DFT results

Calculations on Lu<sub>2</sub>BaS<sub>4</sub> in No. 62 (at 600 K) with DFT-r2SCAN yield a cubic anharmonicity of the forces at classical thermal amplitudes as a percentage of the harmonic term of 25, a percentage of the inverse lifetime of heat-carrying phonons due to four-phonon collisions of 8 and a percentage of lattice thermal conductivity from wave-like tunnelling of 12.

Calculations on Al<sub>2</sub>La<sub>6</sub>GeS<sub>14</sub> in No. 143 (at 600 K) with DFT-r2SCAN yield a cubic anharmonicity of the forces at classical thermal amplitudes as a percentage of the harmonic term of 24, a percentage of the inverse lifetime of heat-carrying phonons due to four-phonon collisions of 9 and a percentage of lattice thermal conductivity from wave-like tunnelling of 30.

Calculations on dibarium silicide in No. 62 (at 300 K) with DFT-r2SCAN yield a cubic anharmonicity of the forces at classical thermal amplitudes as a percentage of the harmonic term of 20, a percentage of the inverse lifetime of heat-carrying phonons due to four-phonon collisions of 11 and a percentage of lattice thermal conductivity from wave-like tunnelling of 10.

With r2SCAN+U, we obtain for Fe<sub>2</sub>SrO<sub>4</sub> in No. 11 (at 300 K) a cubic anharmonicity of the forces at classical thermal amplitudes as a percentage of the harmonic term of 15, a percentage of the inverse lifetime of heat-carrying phonons due to four-phonon collisions of 4 and a percentage of lattice thermal conductivity from wave-like tunnelling of 5.